crystal, symmetry, theory, vacuum work function [eV]
Mo2GaC MAX phase (10-12) surface, -, r2SCAN, 3.93
Mn2NbGa (331) surface, Fm-3m, r2SCAN, 3.86